1. (100) CePd2Si2 surface (space group No. 139), 4.1 Å thick: HISS magnetization M 0.23 Bohr magnetons per atom
2. CoPt$_2$Pd$_2$ (space group I4/mmm, no. 139), (110) surface plane, 3.8 Å thin film: HSE06 magnetization M 0.78 Bohr magnetons per atom
3. NiC$_4$N$_2$H$_8$O$_4$ (space group C2/m, no. 12), 2D sheet, 1L nanosheet: rVV10 magnetization M 0.11 Bohr magnetons per atom
4. LaPdMnGe$_2$ (space group I$\bar{4}$m2, no. 119), (100) surface plane, 8.5 Å thin film: HISS magnetization M 0.84 Bohr magnetons per atom